Computed values

According to PBEsol, a neutral Al vacancy (next to 6 Al, 4 Co, 2 Ni and 2 Ru) in Ru2Co3NiAl6 (Pmmm, no. 47) (24-atom host supercell, chemical potentials taken from the elemental phases) has a defect formation energy of 3.78 eV.

At the HSE06 level, a neutral native Se interstitial in HgZnC4N4Se4 (P1, no. 1) (28-atom host supercell, chemical potentials taken from the elemental phases) shows a defect formation energy of 0.89 eV.

At the LDA level, a neutral H vacancy in PH4Br (P4/nmm) (48-atom cell, from the pure elements) (remark: doubtful: it includes the strain energy of another functional's geometry) shows a defect formation energy of 1.87 eV.

According to HSE06, a neutral Mo vacancy (next to 6 Mo and 6 Pt) in Mo5Pt4 (I4/mmm) (27-atom cell, Mo-rich) (remark: doubtful: it includes the strain energy of another functional's geometry) has a defect formation energy of 2.35 eV.

At the PBEsol level, a neutral Sc vacancy (next to 3 Al, 7 Ga and 3 Pt) in Sc2Pt2Ga3Al (Cm, no. 8) (32-atom host supercell, chemical potentials taken from the elemental phases) shows a defect formation energy of 3.40 eV.

At the PBEsol level, a neutral Hg vacancy in Ag2HgGeS2Te2 (Fmm2, no. 42) (32-atom host supercell, chemical potentials taken from the elemental phases) shows a defect formation energy of 0.64 eV.

At the PET-OMAD-S (machine-learned potential) level, a neutral Pt vacancy (site 1 of 5) in Pt12AuSb3 (P4/mmm, no. 123) (32-atom host supercell, chemical potentials taken from the elemental phases) shows a defect formation energy of 1.16 eV.

At the r2SCAN level, a neutral Te vacancy (site 1 of 3) in Sc5SiTe5 (P-1, no. 2) (33-atom host supercell, chemical potentials taken from the elemental phases) shows a defect formation energy of 3.51 eV.

At the rVV10 level, a neutral S-on-Mo antisite (next to 6 S) in Mo3Re2S7Te3 (Cm, no. 8) (30-atom host supercell, chemical potentials taken from the elemental phases) shows a defect formation energy of 5.13 eV.

According to TM, a neutral O vacancy (site 2 of 3) in AgGeAsO5 (C2/c, no. 15) (32-atom host supercell, chemical potentials taken from the elemental phases) (remark: doubtful: it includes the strain energy of another functional's geometry) has a defect formation energy of 1.89 eV.

According to HSE06, a neutral Ge-on-Si antisite in SnGe2Si3N8 (R3m, no. 160) (28-atom host supercell, chemical potentials taken from the elemental phases) (remark: doubtful: it includes the strain energy of another functional's geometry) has a defect formation energy of 2.59 eV.

At the HSE06 level, a neutral C-on-Se antisite in Y8CTe4Se3 (R-3m, no. 166) (32-atom host supercell, chemical potentials taken from the elemental phases) (remark: doubtful: it includes the strain energy of another functional's geometry) shows a defect formation energy of 2.78 eV.